{"compound": "atomic F adlayer on N/Ti-terminated TiN(100)", "system": "lateral cell area: 1.07 nm²", "method": "rev-vdW-DF2", "remark": "the surface itself rearranges; at best metastable in rev-vdW-DF2; may be far too high, as forms that rebuild the surface were set aside", "work function Φ at 16.8 nm⁻² [eV]": 7.62, "q_Bader per adsorbate (average, 16.8 nm⁻²) [e]": -0.56}